Calculated properties

HSE06 (relaxed in HSE06) gives the N_O defect in a-In-Zn-O (In/Zn = 5/1) (at an O site originally bonded to Zn at 2.04 Å, In at 2.27 Å, In at 2.32 Å, In at 2.43 Å, In at 2.53 Å) (remark: a learned potential made the glass; not checked against measurements, and a related check on crystals missed; one site in one model) a reaction energy for filling the oxygen vacancy with ½N$_2$ (charge state +2 → -1, Fermi level at the CBM, negative if favorable) of 1.63 eV.

ωB97X-D3(BJ) predicts that gaseous VO(OH)⁻ (quartet, anion of: hydroxooxovanadium) has a minimum center–ligand bond length r(V–O) of 1.639 angstrom, a center-to-ligand d$_{max}$(V–O) of 1.903 angstrom and a θ_O-V-O of 141 degrees.

RPBE on rescaled r2SCAN geometries predicts that the Al-O pair (Al on Cu's site and interstitial O) in Cu (Fm-3m) (108-site supercell, 1.77 Å apart, sharing no host neighbours, O beside 5 Cu) (remark: not checked against measurements) has an E$_b$ (positive if bound) of 0.693 eV.

r²SCAN gives a vacancy of In next to a vacancy of O in InGaZnO4 (P2/m) (with its cations ordered, on the In site with 6 O neighbours at a mean 2.19 Å and the O site with 3 In + 1 Zn neighbours at a mean 2.12 Å, net spin 1 μB at charge 0 and 0 μB at charge -1) (remark: such barriers missed their lab check, and real ones can be far lower) an E$_b$,n (classical, CC diagram, q = 0 before capture) of 0.22 eV.

rev-vdW-DF2 predicts that RuO(C$_2$H$_5$)F$_3$* → RuO(C$_2$H$_4$)F$_3$* + H* on Ru(0001) (remark: this method puts whole depositions too far uphill) has a Δ$_r$E for separately adsorbed species of -0.19 eV.

RPBE//r2SCAN+rVV10 gives the removal of one surface atom as H2O(g) on HF-modified hydroxylated α-quartz SiO$_2$(0001), starting from 9.7 geminal silanols per nm² and adsorbing 5.6 HF per nm² (lateral cell area of 1.44 nm²) (remark: not checked against measurements; an upper bound) a ΔE$_{rem}$ (minimum over sites found, any ligands supplied by the surface) of 0.31 eV.

GGA-PBEsol gives wurtzite GaN doped with 16.7% Sc on the cation sites ((0001) thin film under -2% biaxial strain, one quasirandom Ga$_{40}$Sc$_8$N$_{48}$ supercell) (remark: the same calculation in r2SCAN+rVV10 missed its lab check) an ordinary component of the high-frequency dielectric tensor, E ⊥ c of 5.95 and an ε$_∞$ parallel to c of 6.23.

r2SCAN+rVV10 with HSE06 band edges predicts that $\mathrm{Ge_{Mo}}$ in 2H-molybdenum diselenide (P6$_3$/mmc, no. 194) has a lowest stable charge state q of -2 e.

ωB97M-V//ωB97X-D3(BJ) predicts that the gas-phase dissociative electron attachment e⁻ + AlMe2F → AlMe2⁻ + F (remark: not checked against measurements) has a reaction threshold energy from thermochemistry at 0 K of 6.05 eV.

RPBE on rescaled r2SCAN geometries predicts that $\mathrm{O_{i}}$ in titanium nitride (Fm$\bar{3}$m, no. 225) (P_H$_2$O = P_H$_2$ = 1 bar, solid solution only, compounds not considered) (remark: not checked against measurements) has a base-10 logarithm of the solid solubility of oxygen at 100 °C in atoms per matrix atom of -64.2, a base-10 logarithm of the solid solubility of oxygen at 400 °C in atoms per matrix atom of -36.7 and a base-10 logarithm of the solid solubility of oxygen at 800 °C in atoms per matrix atom of -23.9.

r2SCAN on r2SCAN+rVV10 geometries predicts that one N2 molecule in glassy phosphosilicate network of composition Si$_{32}$P$_4$O$_{74}$ with 0.125 P atoms per Si (most stable site in a single supercell, center 3.25 Å from the nearest unperturbed host atom, shortest guest–host distance d(N–O) = 3.13 Å) (remark: not checked against measurements; the glass is a bond-switching model) has an E(host + dissolved gas) − E(host) − E(free gas) of -0.08 eV.

DD-r2SCAN predicts that the $\mathrm{In_{Si}}$–$\mathrm{Co_{i}}$ pair in diamond cubic silicon (Fd$\bar{3}$m, no. 227) (energetically preferred configuration in each charge state) has a relaxation volume of the defect with charge 0 of 13.7 Å3, a biaxial strain coefficient of the formation energy, (001) plane, tensile strain positive, charge state q = 0 of -107 meV/%, a dE_f/dε for uniaxial stress ∥ [110] (ε > 0 in tension, q = 0, min. over orientations) of -64 meV/% and a highest slope of formation energy vs. tensile strain among defect orientations, uniaxial stress along [110], charge 0 of -37 meV/%.

B2GP-PLYP-D3(BJ)//ωB97X-D3(BJ) gives the gas-phase dissociation SiMe(NHMe) → SiMe + NHMe (remark: not checked against measurements) a bond dissociation energy (BDE) at 0 K of 4.28 eV.

r²SCAN gives an O atom (bonded to 3 In; to 3 In and 1 Zn without the defect; 3.31 Å from the defect) at interstitial H (charge -1; as a hydroxyl; nearest metals Zn at 2.5 Å, In at 2.7 Å, Zn at 2.7 Å, In at 3.0 Å and Ga at 3.1 Å) in amorphous In-Ga-Zn oxide (In:Ga:Zn = 2:2:1) (remark: such values missed their lab check; a learned potential made the glass; metals trap two of the electrons, and in HSE06 such forms are almost never as stable as charge +1) a ¹⁷O quadrupole coupling C_Q (eQV_zz/h) of 4.80 MHz and a η$_Q$ of 0.68.

GGA-PBEsol gives hcp Re (30$\bar{3}$2)[1$\bar{2}$10] symmetric tilt grain boundary (remark: the same calculation in r2SCAN missed its lab check) a grain boundary energy per unit area of 1.413 J m⁻².

harmonic transition-state theory on optB88-vdW//rev-vdW-DF2 predicts that the reaction SiH2OH* → SiH2* + OH* on W(110) (remark: the same calculation in rev-vdW-DF2 missed its lab check on barriers) has a log10 of the forward rate coefficient in s⁻¹ at 200 °C of 6.4, a log10 of the forward rate coefficient in s⁻¹ at 300 °C of 7.5, a log10 of the forward rate coefficient in s⁻¹ at 400 °C of 8.2 and a log10 of the reverse reaction rate per site in s⁻¹ at unit coverages and 300 °C of 5.6.